According to r2SCAN meta-GGA, indium(III) phosphide in #216 (in biaxial tension in (100), equal strains in the plane, free along its normal) has a distance between the In-P neighbours that the load stretches most (at 0% biaxial strain) of 2.558 Å, a distance between the In-P neighbours that the load stretches most (at 0.8% biaxial strain) of 2.564 Å, a distance between the In-P neighbours that the load stretches most (at 2% biaxial strain) of 2.573 Å, a distance between the In-P neighbours that the load stretches most (at 4% biaxial strain) of 2.589 Å, a distance between the In-P neighbours that the load stretches most (at 6% biaxial strain) of 2.605 Å and a distance between the In-P neighbours that the load stretches most (at 8% biaxial strain) of 2.622 Å.